Within DFT (LDA), HfTe2 in P-3m1 is found to have an atomic volume of 27.3 Å^3/atom.

Within DFT (LDA), V2PtNiSi2 in R3m (remark: doubtful: it includes the strain energy of another functional's geometry) is found to have a ΔH_f of -0.39 eV atom⁻¹.